{"compound": "rock salt AlN with Y on 25% of the cation sites", "system": "stress-free, one quasi-random Al36Y12N48 cell", "method": "HSE06 on r2SCAN+rVV10 geometries", "remark": "not checked against measurements", "VBM relative to wurtzite, aligned at the anions [eV]": 0.35, "conduction band minimum relative to that of the wurtzite phase, anion-aligned [eV]": 0.08}
{"compound": "(Mg, Si) co-doped layered hexagonal Al0.67Sc0.33N with 8.33% Mg and 8.33% Si on the cation sites, layers held flat", "system": "no applied stress, one SQS realization with cell contents Al24Sc16Si4Mg4N48", "method": "HSE06 on r2SCAN+rVV10 geometries", "remark": "not checked against measurements", "VBM relative to wurtzite, aligned at the anions [eV]": 0.79, "conduction band minimum relative to that of the wurtzite phase, anion-aligned [eV]": -0.33}
{"compound": "boron and yttrium co-doped zinc blende AlN, 4.17 at.% B and 4.17 at.% Y on the cation sublattice", "system": "no applied stress, one SQS realization with cell contents Al44B2Y2N48", "method": "HSE06 on r2SCAN+rVV10 geometries", "remark": "not checked against measurements", "VBM relative to wurtzite, aligned at the anions [eV]": 0.15, "conduction band minimum relative to that of the wurtzite phase, anion-aligned [eV]": -1.08}
{"compound": "(Ca, Sn) co-doped layered hexagonal GaN with 4.17% Ca and 4.17% Sn on the cation sites, layers held flat", "system": "no applied stress, one SQS realization with cell contents Ga44Ca2Sn2N48", "method": "HSE06 on r2SCAN+rVV10 geometries", "remark": "not checked against measurements", "VBM relative to wurtzite, aligned at the anions [eV]": 0.48, "conduction band minimum relative to that of the wurtzite phase, anion-aligned [eV]": 0.00}
{"compound": "rock salt Al0.67Sc0.33N with Mg on 4.17% of the cation sites and Ti on 4.17% of the cation sites", "system": "stress-free, one quasi-random Al28Sc16Ti2Mg2N48 cell", "method": "HSE06 on r2SCAN+rVV10 geometries", "remark": "not checked against measurements", "VBM relative to wurtzite, aligned at the anions [eV]": 1.06, "conduction band minimum relative to that of the wurtzite phase, anion-aligned [eV]": -0.57}
{"compound": "Al0.75Sc0.25N in the zinc blende structure with beryllium occupying 2.08% of the cation sites and oxygen 2.08% of the anion sites", "system": "no applied stress, one SQS realization with cell contents Al35Sc12BeN47O", "method": "HSE06 on r2SCAN+rVV10 geometries", "remark": "not checked against measurements", "VBM relative to wurtzite, aligned at the anions [eV]": -0.12, "conduction band minimum relative to that of the wurtzite phase, anion-aligned [eV]": -0.84}
{"compound": "B1-phase GaN with Be occupying 8.33% and Ge occupying 8.33% of cation sites", "system": "no applied stress, one SQS realization with cell contents Ga40Be4Ge4N48", "method": "HSE06 on r2SCAN+rVV10 geometries", "remark": "not checked against measurements", "VBM relative to wurtzite, aligned at the anions [eV]": -0.08, "conduction band minimum relative to that of the wurtzite phase, anion-aligned [eV]": -1.07}
{"compound": "layered hexagonal polymorph of ZnS with its layers kept planar", "system": "fully relaxed cell", "method": "HSE06 on r2SCAN+rVV10 geometries", "remark": "not checked against measurements", "VBM relative to wurtzite, aligned at the anions [eV]": 0.08, "conduction band minimum relative to that of the wurtzite phase, anion-aligned [eV]": -0.88}
{"compound": "(Be, Hf) co-doped layered hexagonal GaN with 25% Be and 25% Hf on the cation sites, layers held flat", "system": "no applied stress, one SQS realization with cell contents Ga24Be12Hf12N48", "method": "HSE06 on r2SCAN+rVV10 geometries", "remark": "not checked against measurements", "VBM relative to wurtzite, aligned at the anions [eV]": 1.01, "conduction band minimum relative to that of the wurtzite phase, anion-aligned [eV]": -0.09}